Simulation summary

Task: estimate the HSE06 result for LaYGaSi (space group F-43m).
Answer: volume 24.2 Å³/atom

Q: What does r²SCAN+D3(BJ)-ATM give for tetragonal CdAg$_{2}$TiS$_{4}$ (space group I$\bar{4}$, No. 82)?
A: The volume is 23.0 Å³/atom.

Task: estimate the PBEsol result for In2SbAsS6 (space group Pmn21).
Answer: volume 23.1 Å³/atom

Task: estimate the SCAN+rVV10 result for trigonal GaAlNP (space group P3m1, No. 156) (ε_[0001] = +4.5%, uniaxial).
Answer: volume 15.8 Å³/atom

Task: estimate the r²SCAN result for rhombohedral Ga$_{4}$Al$_{3}$PAs$_{6}$ (space group R3m, No. 160).
Answer: volume 22.5 Å³/atom

Q: What does HISS give for CdBe6S7 (space group R3m)?
A: The volume is 15.5 Å³/atom.

Task: estimate the WC result for tetragonal MgZnO$_{2}$ (space group I4$_{1}$/amd, No. 141) (ε_[001] = -1.6%, uniaxial).
Answer: volume 9.6 Å³/atom

Q: What does PET-OMat-S (machine-learned potential) give for orthorhombic ZrHf$_{2}$CN$_{2}$ (space group Imm2, No. 44)?
A: The volume is 12.1 Å³/atom.

Q: What does LAK give for cubic NiPt (space group Pm$\bar{3}$m, No. 221)?
A: The volume is 13.6 Å³/atom.

Q: What does HISS give for tetragonal Nb$_{5}$Mo$_{3}$ (space group P4/mmm, No. 123) (+1% isotropic strain within the (100) plane)?
A: The volume is 17.0 Å³/atom.

Task: estimate the PBEsol+U result for hexagonal AgCuGa$_{2}$O$_{4}$ (space group P$\bar{6}$m2, No. 187) (at 1.5 gigapascals).
Answer: volume 11.3 Å³/atom

Q: What does SevenNet-0 (machine-learned potential) give for tetragonal LuZnGa$_{5}$ (space group P4/mmm, No. 123)?
A: The volume is 19.0 Å³/atom.